Crystal; System; Method; Remark; Result
isolated S⁰–S⁰ atom pair; lowest electronic state found, relative to the separated-atom limit; scalar-relativistic MP2; not checked against measurements; "interaction energy at a separation of 0.45 Å 872.4 eV; interaction energy at a separation of 0.5 Å 646.2 eV; interaction energy at a separation of 0.6 Å 380.4 eV; interaction energy at a separation of 0.7 Å 241.8 eV; interaction energy at a separation of 0.8 Å 162.0 eV; interaction energy at a separation of 0.9 Å 108.1 eV"
isolated system of one neutral hydrogen atom and one neutral cobalt atom; lowest electronic state found, relative to the separated-atom limit; scalar-relativistic ωB97M-V; not checked against measurements; "interaction energy at a separation of 0.6 Å 31.61 eV; interaction energy at a separation of 0.7 Å 17.44 eV; interaction energy at a separation of 0.8 Å 9.444 eV; interaction energy at a separation of 0.9 Å 4.818 eV; interaction energy at a separation of 1 Å 1.719 eV; interaction energy at a separation of 1.1 Å -0.187 eV"
isolated system of one neutral beryllium atom and one neutral rubidium atom; lowest electronic state found, relative to the separated-atom limit; scalar-relativistic r2SCAN; not checked against measurements; "interaction energy at a separation of 0.8 Å 94.38 eV; interaction energy at a separation of 0.9 Å 64.35 eV; interaction energy at a separation of 1 Å 43.95 eV; interaction energy at a separation of 1.1 Å 30.06 eV; interaction energy at a separation of 1.2 Å 20.70 eV; interaction energy at a separation of 1.3 Å 14.48 eV"
an isolated pair of neutral Ag and I atoms; lowest electronic state found, relative to the separate atoms; scalar-relativistic PBE0; not checked against measurements; interaction energy at a separation of 2.4 Å -2.491 eV
an isolated pair of neutral Ne and In atoms; lowest electronic state found, relative to the separate atoms; scalar-relativistic MP2; not checked against measurements; interaction energy at a separation of 3 Å 0.029 eV
an isolated pair of neutral Be and Pd atoms; lowest electronic state found, relative to the separate atoms; scalar-relativistic LDA; not checked against measurements; "interaction energy at a separation of 0.4 Å 738.5 eV; interaction energy at a separation of 0.45 Å 531.2 eV; interaction energy at a separation of 0.5 Å 392.0 eV; interaction energy at a separation of 0.6 Å 225.8 eV; interaction energy at a separation of 0.7 Å 134.4 eV; interaction energy at a separation of 0.8 Å 80.05 eV"
isolated system of one neutral selenium atom and one neutral hafnium atom; lowest electronic state found, relative to the separated-atom limit; scalar-relativistic ωB97M-V; "not checked against measurements; lacks spin-orbit coupling, which matters here"; "interaction energy at a separation of 1.6 Å 10.73 eV; interaction energy at a separation of 1.8 Å 0.582 eV; interaction energy at a separation of 2 Å -3.703 eV; interaction energy at a separation of 2.2 Å -5.048 eV"
isolated system of one neutral vanadium atom and one neutral iron atom; lowest electronic state found, relative to the separated-atom limit; scalar-relativistic r2SCAN; not checked against measurements; "interaction energy at a separation of 0.5 Å 1061.0 eV; interaction energy at a separation of 0.6 Å 530.2 eV; interaction energy at a separation of 0.7 Å 278.1 eV"
isolated system of one neutral sulfur atom and one neutral rhenium atom; lowest electronic state found, relative to the separated-atom limit; scalar-relativistic ωB97M-V; "not checked against measurements; lacks spin-orbit coupling, which matters here"; "interaction energy at a separation of 1 Å 125.6 eV; interaction energy at a separation of 1.1 Å 78.71 eV; interaction energy at a separation of 1.2 Å 49.53 eV; interaction energy at a separation of 1.3 Å 29.70 eV; interaction energy at a separation of 1.4 Å 16.93 eV; interaction energy at a separation of 1.5 Å 8.712 eV"
isolated system of one neutral boron atom and one neutral arsenic atom; lowest electronic state found, relative to the separated-atom limit; scalar-relativistic LDA; not checked against measurements; "interaction energy at a separation of 1.4 Å -0.514 eV; interaction energy at a separation of 1.5 Å -2.389 eV; interaction energy at a separation of 1.6 Å -3.359 eV"
isolated system of one neutral chlorine atom and one neutral mercury atom; lowest electronic state found, relative to the separated-atom limit; scalar-relativistic MP2; not checked against measurements; "interaction energy at a separation of 0.45 Å 2640.6 eV; interaction energy at a separation of 0.5 Å 1918.8 eV; interaction energy at a separation of 0.6 Å 1083.7 eV; interaction energy at a separation of 0.7 Å 646.0 eV; interaction energy at a separation of 0.8 Å 388.4 eV; interaction energy at a separation of 0.9 Å 237.7 eV"
isolated Sb⁰–Sb⁰ atom pair; lowest electronic state found, relative to the separated-atom limit; scalar-relativistic PBE0; not checked against measurements; "interaction energy at a separation of 0.8 Å 746.5 eV; interaction energy at a separation of 0.9 Å 476.6 eV; interaction energy at a separation of 1 Å 302.0 eV; interaction energy at a separation of 1.1 Å 192.7 eV; interaction energy at a separation of 1.2 Å 124.6 eV; interaction energy at a separation of 1.3 Å 81.72 eV"
isolated system of one neutral germanium atom and one neutral palladium atom; lowest electronic state found, relative to the separated-atom limit; scalar-relativistic ωB97M-V; not checked against measurements; "interaction energy at a separation of 0.3 Å 9155.7 eV; interaction energy at a separation of 0.35 Å 6112.4 eV; interaction energy at a separation of 0.4 Å 4266.7 eV; interaction energy at a separation of 0.45 Å 3083.4 eV; interaction energy at a separation of 0.5 Å 2200.0 eV; interaction energy at a separation of 0.6 Å 1166.8 eV"
isolated system of one neutral magnesium atom and one neutral technetium atom; lowest electronic state found, relative to the separated-atom limit; scalar-relativistic Hartree-Fock; not checked against measurements; "interaction energy at a separation of 0.2 Å 9591.0 eV; interaction energy at a separation of 0.25 Å 5895.3 eV; interaction energy at a separation of 0.3 Å 3843.4 eV; interaction energy at a separation of 0.35 Å 2647.0 eV; interaction energy at a separation of 0.4 Å 1905.2 eV; interaction energy at a separation of 0.45 Å 1398.0 eV"
isolated system of one neutral rhodium atom and one neutral tungsten atom; lowest electronic state found, relative to the separated-atom limit; scalar-relativistic Hartree-Fock; "not checked against measurements; lacks spin-orbit coupling, which matters here"; "interaction energy at a separation of 1.1 Å 140.9 eV; interaction energy at a separation of 1.2 Å 85.99 eV; interaction energy at a separation of 1.3 Å 52.63 eV; interaction energy at a separation of 1.4 Å 32.11 eV; interaction energy at a separation of 1.5 Å 19.66 eV; interaction energy at a separation of 1.6 Å 12.25 eV"
isolated system of one neutral helium atom and one neutral tellurium atom; lowest electronic state found, relative to the separated-atom limit; scalar-relativistic Hartree-Fock; not checked against measurements; "interaction energy at a separation of 1.4 Å 5.006 eV; interaction energy at a separation of 1.5 Å 3.817 eV; interaction energy at a separation of 1.6 Å 3.083 eV; interaction energy at a separation of 1.8 Å 2.337 eV; interaction energy at a separation of 2 Å 1.398 eV; interaction energy at a separation of 2.2 Å 0.794 eV"
isolated system of one neutral helium atom and one neutral selenium atom; lowest electronic state found, relative to the separated-atom limit; scalar-relativistic Hartree-Fock; not checked against measurements; "interaction energy at a separation of 1.3 Å 4.342 eV; interaction energy at a separation of 1.4 Å 3.452 eV; interaction energy at a separation of 1.5 Å 2.923 eV; interaction energy at a separation of 1.6 Å 2.603 eV; interaction energy at a separation of 1.8 Å 1.683 eV; interaction energy at a separation of 2 Å 0.919 eV"
an isolated pair of neutral Br and Rh atoms; lowest electronic state found, relative to the separate atoms; scalar-relativistic r2SCAN; not checked against measurements; "interaction energy at a separation of 0.9 Å 288.9 eV; interaction energy at a separation of 1 Å 178.8 eV; interaction energy at a separation of 1.1 Å 110.3 eV; interaction energy at a separation of 1.2 Å 67.97 eV; interaction energy at a separation of 1.3 Å 41.69 eV; interaction energy at a separation of 1.4 Å 25.15 eV"
isolated system of one neutral platinum atom and one neutral bismuth atom; lowest electronic state found, relative to the separated-atom limit; scalar-relativistic PBE0; not checked against measurements; "interaction energy at a separation of 0.45 Å 8353.5 eV; interaction energy at a separation of 0.5 Å 5824.4 eV; interaction energy at a separation of 0.6 Å 3079.2 eV; interaction energy at a separation of 0.7 Å 1749.0 eV; interaction energy at a separation of 0.8 Å 1033.8 eV; interaction energy at a separation of 0.9 Å 632.3 eV"
isolated system of one neutral oxygen atom and one neutral silicon atom; lowest electronic state found, relative to the separated-atom limit; scalar-relativistic PBE0; not checked against measurements; "interaction energy at a separation of 0.8 Å 69.28 eV; interaction energy at a separation of 0.9 Å 36.03 eV; interaction energy at a separation of 1 Å 15.72 eV; interaction energy at a separation of 1.1 Å 3.935 eV; interaction energy at a separation of 1.2 Å -2.620 eV; interaction energy at a separation of 1.3 Å -6.019 eV"
isolated system of one neutral antimony atom and one neutral hafnium atom; lowest electronic state found, relative to the separated-atom limit; scalar-relativistic Hartree-Fock; "not checked against measurements; lacks spin-orbit coupling, which matters here"; "interaction energy at a separation of 1.1 Å 189.0 eV; interaction energy at a separation of 1.2 Å 126.2 eV; interaction energy at a separation of 1.3 Å 85.05 eV; interaction energy at a separation of 1.4 Å 57.89 eV; interaction energy at a separation of 1.5 Å 39.94 eV; interaction energy at a separation of 1.6 Å 27.55 eV"
isolated system of one neutral bromine atom and one neutral tellurium atom; lowest electronic state found, relative to the separated-atom limit; scalar-relativistic PBE0; not checked against measurements; "interaction energy at a separation of 1.3 Å 65.75 eV; interaction energy at a separation of 1.4 Å 43.85 eV; interaction energy at a separation of 1.5 Å 28.62 eV; interaction energy at a separation of 1.6 Å 18.06 eV; interaction energy at a separation of 1.8 Å 5.847 eV; interaction energy at a separation of 2 Å 0.365 eV"
isolated system of one neutral titanium atom and one neutral hafnium atom; lowest electronic state found, relative to the separated-atom limit; scalar-relativistic PBE0; "not checked against measurements; lacks spin-orbit coupling, which matters here"; "interaction energy at a separation of 1 Å 128.7 eV; interaction energy at a separation of 1.1 Å 79.81 eV; interaction energy at a separation of 1.2 Å 49.55 eV; interaction energy at a separation of 1.3 Å 29.93 eV; interaction energy at a separation of 1.4 Å 17.48 eV; interaction energy at a separation of 1.5 Å 9.686 eV"
an isolated pair of neutral Be and Cd atoms; lowest electronic state found, relative to the separate atoms; scalar-relativistic MP2; not checked against measurements; "interaction energy at a separation of 0.4 Å 775.7 eV; interaction energy at a separation of 0.45 Å 566.3 eV; interaction energy at a separation of 0.5 Å 425.9 eV; interaction energy at a separation of 0.6 Å 255.7 eV; interaction energy at a separation of 0.8 Å 96.01 eV; interaction energy at a separation of 0.9 Å 60.10 eV"
isolated system of one neutral ruthenium atom and one neutral platinum atom; lowest electronic state found, relative to the separated-atom limit; scalar-relativistic Hartree-Fock; not checked against measurements; "interaction energy at a separation of 0.4 Å 7777.7 eV; interaction energy at a separation of 0.45 Å 5396.6 eV; interaction energy at a separation of 0.5 Å 3834.1 eV; interaction energy at a separation of 0.6 Å 2088.9 eV; interaction energy at a separation of 0.7 Å 1205.0 eV; interaction energy at a separation of 0.8 Å 704.2 eV"
isolated system of one neutral titanium atom and one neutral rubidium atom; lowest electronic state found, relative to the separated-atom limit; scalar-relativistic ωB97M-V; not checked against measurements; "interaction energy at a separation of 0.6 Å 813.6 eV; interaction energy at a separation of 0.7 Å 503.1 eV; interaction energy at a separation of 0.8 Å 318.6 eV; interaction energy at a separation of 0.9 Å 203.2 eV; interaction energy at a separation of 1 Å 132.9 eV; interaction energy at a separation of 1.1 Å 88.85 eV"
an isolated pair of neutral Zr and Bi atoms; lowest electronic state found, relative to the separate atoms; scalar-relativistic MP2; not checked against measurements; "interaction energy at a separation of 0.5 Å 3850.9 eV; interaction energy at a separation of 0.6 Å 2134.7 eV; interaction energy at a separation of 0.7 Å 1258.2 eV; interaction energy at a separation of 0.8 Å 757.9 eV; interaction energy at a separation of 0.9 Å 468.6 eV; interaction energy at a separation of 1 Å 299.9 eV"
an isolated pair of neutral As and Pt atoms; lowest electronic state found, relative to the separate atoms; scalar-relativistic r2SCAN; not checked against measurements; "interaction energy at a separation of 0.8 Å 531.8 eV; interaction energy at a separation of 0.9 Å 326.9 eV; interaction energy at a separation of 1 Å 203.4 eV"
an isolated pair of neutral Ne and Kr atoms; lowest electronic state found, relative to the separate atoms; scalar-relativistic Hartree-Fock; the same calculation in r2SCAN missed its lab check on noble gases' repulsion below 80 eV; "interaction energy at a separation of 1.6 Å 9.642 eV; interaction energy at a separation of 1.8 Å 4.936 eV; interaction energy at a separation of 2 Å 2.462 eV; interaction energy at a separation of 2.2 Å 1.208 eV; interaction energy at a separation of 2.4 Å 0.587 eV; interaction energy at a separation of 2.6 Å 0.283 eV"
isolated system of one neutral sulfur atom and one neutral tin atom; lowest electronic state found, relative to the separated-atom limit; scalar-relativistic r2SCAN; not checked against measurements; interaction energy at a separation of 2 Å -4.413 eV
isolated system of one neutral gallium atom and one neutral indium atom; lowest electronic state found, relative to the separated-atom limit; scalar-relativistic LDA; not checked against measurements; "interaction energy at a separation of 0.3 Å 9331.0 eV; interaction energy at a separation of 0.35 Å 6248.0 eV; interaction energy at a separation of 0.4 Å 4385.4 eV; interaction energy at a separation of 0.45 Å 3134.7 eV; interaction energy at a separation of 0.5 Å 2227.5 eV; interaction energy at a separation of 0.6 Å 1198.8 eV"
isolated system of one neutral germanium atom and one neutral cadmium atom; lowest electronic state found, relative to the separated-atom limit; scalar-relativistic ωB97M-V; not checked against measurements; "interaction energy at a separation of 0.8 Å 445.3 eV; interaction energy at a separation of 0.9 Å 281.6 eV; interaction energy at a separation of 1 Å 176.0 eV; interaction energy at a separation of 1.1 Å 109.8 eV; interaction energy at a separation of 1.2 Å 69.26 eV; interaction energy at a separation of 1.3 Å 44.29 eV"